{"compound": "ScInTe3", "space_group": "No. 36", "system": "-3% uniaxial strain along [100]", "method": "HSE06+D3", "maximum first-shell bond length around tellurium [Å]": 2.976, "mean lateral strain ε_lat [%]": 0.767}
{"compound": "MnPtSe4", "space_group": "No. 12", "method": "r2SCAN+rVV10", "total magnetic moment per atom [μB/atom]": 0.51}
{"compound": "CoPtNi5", "space_group": "No. 160", "method": "EAM (force field)", "c44 [GPa]": 62.23, "Poisson's ratio (Voigt–Reuss–Hill average)": 0.329, "isotropic aggregate VP [km s⁻¹]": 4.896, "S-wave velocity of the polycrystalline material [km s⁻¹]": 2.470, "θD from the mean sound velocity [K]": 365.6}
{"compound": "InCuGa2Te4", "space_group": "No. 121", "method": "r²SCAN", "ρ [g/cm³]": 5.467, "average nearest-neighbor distance [Å]": 2.676, "cell length a [Å]": 6.660, "cell length c [Å]": 11.34, "mean bond length between the In site and its 4 nearest neighbours [Å]": 2.924}
{"compound": "CTe2", "space_group": "No. 60", "system": "at 0.5 GPa", "method": "evGW0@r2SCAN", "calculated E_gap [eV]": 1.92}
{"compound": "FeIn2SnO6", "space_group": "No. 148", "system": "spins alternating (0001) planes", "method": "GGA-PBEsol", "N(E) within ~0.4 eV of EF [states/eV per atom]": 0.393, "largest on-site spin moment [μB]": 3.547, "E − EFM (reference started ferromagnetic) [meV per Fe atom]": -11.10}
{"compound": "TaMnCoAl", "space_group": "No. 216", "system": "+2.4% biaxial strain in the (110) plane", "method": "HSE", "calculated lowest direct bandgap [eV]": 1.185, "energy relative to the unstrained structure [meV per atom]": 21.77, "average in-plane stress (σxx + σyy)/2 (tensile > 0) [GPa]": 10.90}
{"compound": "MgSc2Se2S2", "space_group": "No. 5", "method": "r²SCAN", "electron effective mass [m_e]": 1.58}